Calculated properties

Compound & System & Method & Remark & Result \\
\hline
unsupported ($\bar{1}$11) nanosheet comprising 5 cationic layers of m-HfO$_{2}$ (P21/c) & H$_{2}$O adsorbed on both faces, 5 per 44 Å² on each & r2SCAN+rVV10 & not checked against measurements; some molecules are loosely bound and turn easily; sensitive to the arrangement of H; the k-mesh can miss a band edge & electron affinity (from the bulk band edge, mean of both faces) 1.99 eV \\
freestanding (010)-oriented nonpolar Pbcn Hf$_{0.5}$Zr$_{0.5}$O$_{2}$ thin film with a thickness of 6 cation layers & hkl relative to a 4.9 Å × 5.7 Å × 5.2 Å cell, alternating Hf and Zr cation planes, each surface covered with 2 H$_{2}$O per 26 Å² cell & r2SCAN+rVV10 & not checked against measurements; it may have no barrier to the lower form; sensitive to the arrangement of H; only metastable; the k-mesh can miss a band edge & electron affinity (from the bulk band edge, face with the higher vacuum level) 1.66 eV; electron affinity (from the bulk band edge, face with the lower vacuum level) 1.08 eV \\
a free-standing (001) film of 6 cation layers cut from monoclinic (P21/c) ZrO2 & with 1 × (O replaced by NH) on each face per 27 Å² cell & r2SCAN+rVV10 & not checked against measurements; sensitive to the arrangement of H; the k-mesh can miss a band edge & electron affinity (from the bulk band edge, mean of both faces) 2.50 eV \\